Cu2ZnGeS4 (space group C2) / DFT-HSE06 / m_e* 0.22 mₑ
rhombohedral CdGaSbTe (space group R3m) / r2SCAN+D3(BJ) (remark: doubtful: the gap is so narrow that the bands may be inverted) / m_e* 0.02 mₑ